DFT results

* Fr2NaBi (P63/mmc): r2SCAN+rVV10 average Bader volume of Fr 50.1 Å³, average Bader volume of Na 14.8 Å³, average Bader volume of Bi 76.5 Å³
* tetragonal Y5Ag (P4/mmm): DFT-r2SCAN average Bader volume of Y 28.7 Å³, average Bader volume of Ag 33.3 Å³
* ZrRu2 (P63/mmc): DFT-r2SCAN average Bader volume of Zr 13.7 Å³, average Bader volume of Ru 17.7 Å³
* La4TcCl5 (C2/m): r2SCAN+rVV10 average Bader volume of La 24.9 Å³, average Bader volume of Tc 33.5 Å³, average Bader volume of Cl 32.6 Å³
* orthorhombic K2Cd3Te4 (Pnma): r2SCAN+rVV10 average Bader volume of K 23.4 Å³, average Bader volume of Cd 23.6 Å³, average Bader volume of Te 48.5 Å³
* tetragonal CdBe4Te5 (I-4m2): r2SCAN+rVV10 average Bader volume of Cd 23.0 Å³, average Bader volume of Be 3.1 Å³, average Bader volume of Te 42.1 Å³
* tetragonal Ca2CrTaO6 (I4/m): r2SCAN+U average Bader volume of Ca 11.8 Å³, average Bader volume of Cr 7.4 Å³, average Bader volume of Ta 8.7 Å³, average Bader volume of O 12.6 Å³
* orthorhombic ZrCr2CP (Cmcm): DFT-r2SCAN average Bader volume of Zr 13.0 Å³, average Bader volume of Cr 10.1 Å³, average Bader volume of C 13.1 Å³, average Bader volume of P 17.1 Å³
* tetragonal ordered BaZn2Ga1.5Al0.5 (P-4m2): DFT-r2SCAN average Bader volume of Ba 26.1 Å³, average Bader volume of Zn 20.4 Å³, average Bader volume of Ga 22.6 Å³, average Bader volume of Al 18.3 Å³
* YMgAl3 (Cmcm): DFT-r2SCAN average Bader volume of Y 16.6 Å³, average Bader volume of Mg 7.6 Å³, average Bader volume of Al 26.3 Å³
* tetragonal KCeCu2F8 (I422): r2SCAN+U average Bader volume of K 17.5 Å³, average Bader volume of Ce 16.4 Å³, average Bader volume of Cu 11.3 Å³, average Bader volume of F 14.4 Å³
* Sc2In (P63/mmc): DFT-r2SCAN average Bader volume of Sc 14.5 Å³, average Bader volume of In 40.0 Å³
* La2YAu3 (Cmmm): DFT-r2SCAN average Bader volume of La 22.7 Å³, average Bader volume of Y 15.7 Å³, average Bader volume of Au 30.6 Å³
* monoclinic CsAgHgTe2 (C2/m): r2SCAN+rVV10 average Bader volume of Cs 39.8 Å³, average Bader volume of Ag 22.9 Å³, average Bader volume of Hg 28.0 Å³, average Bader volume of Te 42.1 Å³
* rhombohedral Fe6CoPd (R-3m): DFT-r2SCAN average Bader volume of Fe 11.4 Å³, average Bader volume of Co 12.2 Å³, average Bader volume of Pd 16.6 Å³
* La2PdAu3 (Pmm2): DFT-r2SCAN average Bader volume of La 21.7 Å³, average Bader volume of Pd 22.9 Å³, average Bader volume of Au 26.0 Å³
* rhombohedral CsLi6NbO6 (R-3m): DFT-r2SCAN average Bader volume of Cs 26.8 Å³, average Bader volume of Li 2.9 Å³, average Bader volume of Nb 9.1 Å³, average Bader volume of O 15.6 Å³
* orthorhombic Nb13Rh3 (Amm2): DFT-r2SCAN average Bader volume of Nb 16.5 Å³, average Bader volume of Rh 19.9 Å³
* HfRuIr2 (P4/mmm): DFT-r2SCAN average Bader volume of Hf 11.1 Å³, average Bader volume of Ru 15.0 Å³, average Bader volume of Ir 17.5 Å³
* tetragonal Cs3MnH5 (I4/mcm): DFT-r2SCAN average Bader volume of Cs 39.8 Å³, average Bader volume of Mn 18.2 Å³, average Bader volume of H 16.1 Å³
* tetragonal Ti4FeCo (P4/mmm): DFT-r2SCAN average Bader volume of Ti 12.6 Å³, average Bader volume of Fe 17.8 Å³, average Bader volume of Co 18.0 Å³
* monoclinic CsZrBS4 (P21/m): DFT-r2SCAN average Bader volume of Cs 37.3 Å³, average Bader volume of Zr 12.8 Å³, average Bader volume of B 3.7 Å³, average Bader volume of S 27.4 Å³
* tetragonal Ba2Au4In3Sb (P-4m2): DFT-r2SCAN average Bader volume of Ba 27.5 Å³, average Bader volume of Au 28.9 Å³, average Bader volume of In 22.5 Å³, average Bader volume of Sb 28.2 Å³
* monoclinic CdUO2(TeO3)2 (C2/m): r2SCAN+rVV10 average Bader volume of Cd 14.9 Å³, average Bader volume of U 14.8 Å³, average Bader volume of Te 18.4 Å³, average Bader volume of O 14.7 Å³